Computed values

G0W0@r²SCAN (with r²SCAN's spin-orbit coupling added) predicts that lutetium oxyfluoride (R-3m, rhombohedral) has a computed min. direct gap (G0W0, incl. SOC) of 7.40 eV and a computed difference between the direct and fundamental band gaps (G0W0+SOC) of 0.36 eV.
G0W0@r²SCAN (with r²SCAN's spin-orbit coupling added) predicts that BaAtI (P4/nmm) has a computed min. direct gap (G0W0, incl. SOC) of 3.99 eV and a computed difference between the direct and fundamental band gaps (G0W0+SOC) of 0.00 eV.